Computed values

## In2Se (P-3m1)
r2SCAN+rVV10 results
unscreened plasma energy of free electrons: 5.10 eV
least unscreened plasma energy over polarisations: 4.80 eV
lowest plasmon: 12.81 eV
sunlight absorbed by an opaque piece: 43 %
daylight through a 10 nm film: 13 %
width of hyperbolic range: 0.00 eV

## Fe7Al4Ge6 (Im-3m, No. 229)
r²SCAN results
interband ε2 (3 eV): 16
interband ε2 (5 eV): 16